ωB97M-V//ωB97X-D3(BJ) run on gas-phase oxidative addition CuCp + CH3CH2I → Cu(C2H5)CpI (remark: this method missed its lab check on activation energies; backside and radical paths weren't searched) finished: ΔH‡ (298 K, singlet path, vs. separated reactants) = -24.6 kJ mol⁻¹
r2SCAN-D4//ωB97X-D3(BJ) run on the gas-phase silylation GeH4 + SiH2Cl2 → GeH3SiHCl2 + H2 (remark: not checked against measurements) finished: ΔH‡ (298 K, singlet path, vs. separated reactants) = 236.7 kJ mol⁻¹
r2SCAN-D4//ωB97X-D3(BJ) run on gas-phase reaction NbH₂F₃ + H₂ → NbH₃F₂ + HF (remark: the same calculation in ωB97M-V missed its lab check on activation energies; the saddle lies below the separated products) finished: ΔH‡ (298 K, singlet path, vs. separated reactants) = 117.5 kJ mol⁻¹
ωB97M-V//ωB97X-D3(BJ) run on gas-phase ligand exchange TaH3Cp2 + Al(CH3)3 → TaH3(CH3)Cp + Al(CH3)2Cp (remark: not checked against measurements; the saddle lies below the separated products) finished: ΔH‡ (298 K, singlet path, vs. separated reactants) = 154.6 kJ mol⁻¹
ωB97M-V//ωB97X-D3(BJ) run on the gas-phase silylation InF3 + SiHCl3 → In(SiCl3)F2 + HF (remark: not checked against measurements) finished: ΔH‡ (298 K, singlet path, vs. separated reactants) = 85.2 kJ mol⁻¹
r2SCAN-D4//ωB97X-D3(BJ) run on gas-phase ligand exchange MoO₂F₂ + CH₃CH(CH₃)OH → MoO₂(CH₃CH(CH₃)O)F + HF (remark: the same calculation in ωB97M-V missed its lab check on activation energies; the saddle lies below the separated products) finished: ΔH‡ (298 K, singlet path, vs. separated reactants) = -9.1 kJ mol⁻¹
r2SCAN-D4//ωB97X-D3(BJ) run on bimolecular gas-phase exchange WH(O)₂Cl + SiH₄ → WH₂(O)₂ + SiH₃Cl (remark: not checked against measurements) finished: ΔH‡ (298 K, singlet path, vs. separated reactants) = 96.4 kJ mol⁻¹
PW6B95-D3(BJ)//ωB97X-D3(BJ) run on the gas-phase protolysis MoBr4 + CH3CH(CH3)OH → Mo(CH3CH(CH3)O)Br3 + HBr (remark: the same calculation in ωB97M-V missed its lab check on activation energies; the saddle lies below the separated products) finished: activation enthalpy ΔH‡ at 298 K for the triplet pathway from isolated reactants = 3.9 kJ mol⁻¹
PW6B95-D3(BJ)//ωB97X-D3(BJ) run on the gas-phase protolysis Rh(NH2)2F4 + NH3 → Rh(NH2)3F3 + HF (remark: the same calculation in ωB97M-V missed its lab check on activation energies) finished: enthalpy of activation at 298 K relative to the separated reactants on the quartet path = 23.6 kJ mol⁻¹
ωB97M-V//ωB97X-D3(BJ) run on gas-phase abstraction by NH₂ from Cu(iPr-amd), giving Cu(CH₃CH(CH₃)NC(CH₂)NCH(CH₃)CH₃) and NH₃, iPr-amd: N,N'-diisopropylacetamidinate (remark: this method missed its lab check on activation energies) finished: ΔH‡(298 K) relative to separated reactants on the doublet surface = -4.3 kJ mol⁻¹
PW6B95-D3(BJ)//ωB97X-D3(BJ) run on bimolecular gas-phase exchange Al(C₂H₅)₃ + SiCl(CH₃)₃ → Al(C₂H₅)₂Cl + Si(CH₂CH₃)(CH₃)₃ (remark: not checked against measurements) finished: ΔH‡ (298 K, singlet path, vs. separated reactants) = 68.9 kJ mol⁻¹
PBE0-D3(BJ)//ωB97X-D3(BJ) (ωB97X-V for some structures) run on gas-phase oxidative addition Ru(PhEt) + PH3 → RuH(PhEt)(PH2), PhEt: ethylbenzene (remark: the same calculation in ωB97M-V missed its lab check on activation energies) finished: ΔH‡ (298 K, singlet path, vs. separated reactants) = -121.9 kJ mol⁻¹
PW6B95-D3(BJ)//ωB97X-D3(BJ) run on bimolecular gas-phase exchange TaH₂(CH₃O)₃ + AlH₃ → TaH₃(CH₃O)₂ + AlH₂(CH₃O) (remark: not checked against measurements; the saddle lies below the separated products) finished: ΔH‡ (298 K, singlet path, vs. separated reactants) = -119.0 kJ mol⁻¹
CCSD(T)//ωB97X-D3(BJ) run on silyl-transfer reaction SiH₂I₂ + SiHCl₃ → SiH₂ISiCl₃ + HI in the gas phase (remark: not checked against measurements; its basis overbinds saddles with such heavy atoms, so the barrier is probably too low) finished: ΔH‡ (298 K, singlet path, vs. separated reactants) = 238.2 kJ mol⁻¹
CCSD(T)//ωB97X-D3(BJ) run on gas-phase reaction SiBr₂(OH)₂ + H₂O → SiBr(OH)₃ + HBr (remark: the same calculation in ωB97M-V missed its lab check on activation energies; part of the path wasn't followed, so the barrier may be higher; its basis overbinds saddles with such heavy atoms, so the barrier is probably too low) finished: ΔH‡ (298 K, singlet path, vs. separated reactants) = 52.4 kJ mol⁻¹
r2SCAN-D4//ωB97X-D3(BJ) run on gas-phase reaction W(CH₃O)Br₄ + CH₃OH → W(CH₃O)₂Br₃ + HBr (remark: the same calculation in ωB97M-V missed its lab check on activation energies; strong spin-orbit coupling is left out) finished: ΔH‡(298 K) relative to separated reactants on the doublet surface = -30.6 kJ mol⁻¹
PBE0-D3(BJ)//ωB97X-D3(BJ) run on gas-phase protolysis Ru(CH2CHCH2)2(cod) + CH3OH → Ru(CH2CHCH2)(CH3O)(cod) + CH3CHCH2, cod: 1,5-cyclooctadiene (remark: the same calculation in ωB97M-V missed its lab check on activation energies) finished: ΔH‡ (298 K, singlet path, vs. separated reactants) = 79.3 kJ mol⁻¹
PBE0-D3(BJ)//ωB97X-D3(BJ) run on the gas-phase protolysis Si(CH3)3(N(CH3)2) + CH3CH2OH → Si(CH3)2(N(CH3)2)(OCH2CH3) + CH4 (remark: the same calculation in ωB97M-V missed its lab check on activation energies) finished: ΔH‡ (298 K, singlet path, vs. separated reactants) = 169.2 kJ mol⁻¹
ωB97M-V//ωB97X-D3(BJ) run on gas-phase reaction of the N,N'-dimethylacetamidinate complex Ir(Me-amd)(CO)₂ with HCOOH to form Ir(HCOO)(CO)₂ and N,N'-dimethylacetamidine, HMe-amd: N,N'-dimethylacetamidine, Me-amd: N,N'-dimethylacetamidinate (remark: this method missed its lab check on activation energies; the saddle lies below the separated products) finished: ΔH‡ (298 K, singlet path, vs. separated reactants) = 15.4 kJ mol⁻¹
r2SCAN-D4//ωB97X-D3(BJ) run on the gas-phase silylation SiH2I2 + Si2Cl6 → SiHI2SiCl3 + SiHCl3 (remark: not checked against measurements) finished: ΔH‡ (298 K, singlet path, vs. separated reactants) = 257.5 kJ mol⁻¹
PBE0-D3(BJ)//ωB97X-D3(BJ) run on vapor-phase oxidative addition (OA) step Ir(CH₂CHCH₂)(CO)₃ + CH₃CH₂I → Ir(CH₂CHCH₂)(C₂H₅)I(CO)₃ (remark: the same calculation in ωB97M-V missed its lab check on activation energies; backside and radical paths weren't searched) finished: ΔH‡ (298 K, singlet path, vs. separated reactants) = 161.5 kJ mol⁻¹
PBE0-D3(BJ)//ωB97X-D3(BJ) run on gas-phase reaction MoH2Cp2 + Si(OCH3)(OSiH3)3 → MoH2(CH3O)Cp + Si(OSiH3)3(cyclo[CHCHCHCHCH]), second reactant: a molecular model of a methoxy group; surface modeled: silica (remark: not checked against measurements; the saddle lies below the separated products) finished: ΔH‡ (298 K, singlet path, vs. separated reactants) = 196.8 kJ mol⁻¹
ωB97M-V//ωB97X-D3(BJ) run on gas-phase protolysis SiH3N(CH3)2 + HN(CH3)2 → SiH2(N(CH3)2)2 + H2 (remark: this method missed its lab check on activation energies) finished: ΔH‡ (298 K, singlet path, vs. separated reactants) = 118.2 kJ mol⁻¹
CCSD(T)//ωB97X-D3(BJ) run on bimolecular gas-phase exchange InCl₃ + SiH(CH₃)₃ → InHCl₂ + SiCl(CH₃)₃ (remark: not checked against measurements; its basis overbinds saddles with such heavy atoms, so the barrier is probably too low) finished: ΔH‡ (298 K, singlet path, vs. separated reactants) = 48.3 kJ mol⁻¹